According to r2SCAN, tantalum copper germanide (Ta4CuGe) [P4/mcc] has a heat of formation of -0.2 eV/atom.